First-principles data

orthorhombic NbAu₂ [#63], (001) slab, 4.8-Å-thick slab by HSE -> density of states within about 0.2 eV of the Fermi level 0.309 states/eV per atom
tetragonal Ag₄Cu [#129], (001) slab, 19.1-Å-thick slab by r²SCAN -> density of states within about 0.2 eV of the Fermi level 0.270 states/eV per atom
B19 MoRh [Pmma], (001) surface, 9.6 Å film by optB88-vdW -> work function 5.22 eV
CdZn4Se2Te3 [Cm], (010) surface, 6.3 Å film by GGA-PBEsol -> electron affinity 3.71 eV
Ba3In2Bi4, (010) film, about 7 Å thick (on the ordered crystal's own axes), with Ga for the outermost In by HSE12s -> electron affinity 2.97 eV
triclinic In₂GaAl₃As₆ [#1], aluminum-site silicon (site 2 of 3), 1/12 substitution by HSE -> calculated widest gap near the Fermi level 1.256 eV, calculated gap between filled and empty levels 0.000 eV
hexagonal La₃NiSn [#194] by r²SCAN -> density of states within about 0.4 eV of the Fermi level 1.011 states/eV per atom
cubic Nb₃Te [#223] by HSE -> volume 17.9 Å³/atom